TM gives Pt incorporated on the Ag sublattice (Pt<sub>Ag</sub>) (next to 3 Te) in hexagonal Ag<sub>2</sub>Rb<sub>2</sub>SeTe in P-6m2 (1 in 8) (remark: doubtful: the moment doesn't fit the electron count, so bands are partly filled on this k-mesh) a cell spin magnetic moment of 0.555 μ_B and a highest spin magnetic moment among all atomic sites of 0.183 μ_B.
vdW-DF3-opt2 predicts that SnSeTe in P21/m has a DOS within ~0.4 eV of E<sub>F</sub> of 0.301 states/eV per atom.
r2SCAN gives monoclinic ZnNi<sub>2</sub>Co<sub>3</sub>Si<sub>9</sub> in C2/c (far pair) a DOS within ~0.4 eV of E<sub>F</sub> of 0.301 states/eV per atom.
HSE06 predicts that Al incorporated on the In sublattice (Al<sub>In</sub>) (site 1 of 3) in rhombohedral GaIn<sub>3</sub>ScN<sub>5</sub> in R3m (1 in 9) (remark: doubtful: it includes the strain energy of another functional's geometry) has a ΔE<sub>sub</sub> of -3.02 eV.
r²SCAN+SOC gives tetragonal PdTi<sub>2</sub>Si<sub>2</sub> in P4/mbm a DOS within ~0.2 eV of E<sub>F</sub> of 0.484 states/eV per atom.
r²SCAN+rVV10 predicts that tetragonal Ni<sub>3</sub>RuY<sub>2</sub>Si<sub>4</sub> in P-4m2 has a DOS within ~0.4 eV of E<sub>F</sub> of 0.364 states/eV per atom.
HISS+SOC predicts that a (010)-oriented monoclinic V<sub>2</sub>SrO<sub>6</sub> surface in C2/m (5.4 Å film) (remark: doubtful: it includes the strain energy of another functional's geometry) has a surface energy of 0.55 J m⁻².
When Ba2MgSi2O7 (phase not stated) is measured, the band gap is 7.44 eV (approximate, host of Eu-doped phosphor, photoluminescence excitation). HSE06 predicts that Ba2MgSi2O7 in P-421m has a calculated energy gap of 6.29 eV.
PBEsol predicts that a (100) thin film of CuHfSc (about 8 Å thick, with Au for the outermost Cu) (remark: doubtful) has a DOS within ~0.2 eV of E<sub>F</sub> of 1.175 states/eV per atom and a highest spin magnetic moment among all atomic sites of 0.247 μ_B.
HSE06+D3(BJ) gives Cl substituting for Se (site 2 of 6) in Mo4SSe6Te in P3m1 (1 in 24) a calculated widest DOS gap near the Fermi level E<sub>F</sub> of 0.921 eV and a calculated gap between the highest occupied and lowest unoccupied levels of 0.000 eV.
PBEsol predicts that monoclinic PbMgKCs in Pm has a DOS within ~0.4 eV of E<sub>F</sub> of 0.547 states/eV per atom.
r²SCAN+D3(BJ) gives neutral Ag on the Al site (Ag<sub>Al</sub>) (next to 6 Al and 6 Cu) in rhombohedral Al<sub>2</sub>Cu<sub>3</sub>Ag<sub>2</sub> in R3m (28-atom cell, from the pure elements) an E<sub>f</sub> of 0.39 eV.
optB88-vdW gives cubic AgLi<sub>3</sub>F<sub>4</sub> in Pm-3m a volume of 11.7 Å³/atom.
HSE06 predicts that a neutral vanadium vacancy defect (Va<sub>V</sub>) (next to 1 Ti and 13 V) in rhombohedral V<sub>7</sub>Ti in R-3m (32-atom cell) has a DOS within ~0.4 eV of E<sub>F</sub> of 1.056 states/eV per atom.
PBEsol gives a (100) thin film of In<sub>2</sub>ZnPd<sub>2</sub> (about 10 Å thick (on the ordered crystal's own axes), with Sn for the outermost In) a mean nearest-neighbour (NN) spacing of 2.638 Å, a vertical distance between the top and bottom atoms of 9.167 Å and a nearest-neighbour separation between a substitutional atom and the host film of 2.855 Å.
r2SCAN gives trigonal Ga<sub>2</sub>AuPt in P-3m1 an a of 3.921 Å and a unit-cell edge length c of 5.386 Å.
r2SCAN gives the (110) surface of Ir4CoAl5 in P4/mmm (8.4 Å film) a net magnetization of 0.06 μB per atom.
r2SCAN gives tetragonal La<sub>8</sub>Si<sub>5</sub>As in I-4 an a of 9.326 Å and a unit-cell edge length c of 9.321 Å.
vdW-DF3-opt2 predicts that a neutral Ba vacancy in BaAg3Te3 in R-3 (28-atom cell) has a DOS within ~0.4 eV of E<sub>F</sub> of 0.747 states/eV per atom.
HSE12 predicts that Ce2GeBr2 in P-3m1 has a highest spin magnetic moment among all atomic sites of 0.980 μ_B.
OFR2 predicts that neutral As on the Nb site (As<sub>Nb</sub>) in tetragonal CoNb<sub>4</sub>As in P4/mcc (24-atom cell) has a DOS within ~0.4 eV of E<sub>F</sub> of 0.800 states/eV per atom.
In experiments on Pd3Fe (Pm-3m), the band gap is 0 eV (a metal, no gap). PBEsol+DMFT gives rhombohedral Pd<sub>3</sub>Fe in R-3m a calculated energy gap of 0.00 eV.
LDA+U gives a neutral Rb vacancy defect (Vac<sub>Rb</sub>) in tetragonal NiRbC<sub>2</sub>N<sub>2</sub>Br in I4/mmm (28-atom cell) a cell spin magnetic moment of 3.001 μ_B and a highest spin magnetic moment among all atomic sites of 1.653 μ_B.
PET-OMAD-S (machine-learned potential) gives a neutral Cu vacancy (site 2 of 3) in Sr2Cu4AlGe3 in P-4m2 (30-atom cell, from the pure elements) an E<sub>f</sub> of 0.94 eV.
r2SCAN predicts that monoclinic SnVSSe<sub>3</sub> in Pm has a DOS within ~0.2 eV of E<sub>F</sub> of 0.392 states/eV per atom, a near-E<sub>F</sub> spin polarization of 61.62 % and a highest spin magnetic moment among all atomic sites of 1.345 μ_B.
PBEsol gives monoclinic FeSc<sub>4</sub>Te in C2/c a volume of 21.2 Å³/atom.
rVV10 predicts that a sheet of InSb3S6 in P21/m (1 layer) has a formation energy per atom of -0.32 eV/atom.
HSE06 gives a sheet of Mg2SeI2 an a of 4.023 Å and a vertical distance between the top and bottom atoms of 6.496 Å.
LDA predicts that a (11-20)-oriented rhombohedral In<sub>3</sub>Se surface in R-3m (9.8 Å film) (remark: doubtful: it includes the strain energy of another functional's geometry) has a surface energy of 0.49 J m⁻².
r2SCAN gives a (010)-oriented monoclinic Y<sub>2</sub>Se<sub>3</sub> surface in C2/c (18.0 Å film) a calculated energy gap of 1.92 eV.
optB88-vdW gives Cl incorporated on the S sublattice (Cl<sub>S</sub>) (site 7 of 10) in monoclinic MoNbTa<sub>3</sub>S<sub>10</sub> in Cm (1 in 30) (remark: doubtful: the average over energy may be far from the value at the Fermi level itself, and can even change the other way) a DOS within ~0.4 eV of E<sub>F</sub> of 0.527 states/eV per atom.
SCAN+rVV10 gives a neutral O vacancy defect (Va<sub>O</sub>) (site 4 of 5) in monoclinic V<sub>2</sub>O<sub>5</sub> in Cc (28-atom cell, V-rich) (remark: doubtful: it includes the strain energy of another functional's geometry) an E<sub>f</sub> of -0.13 eV.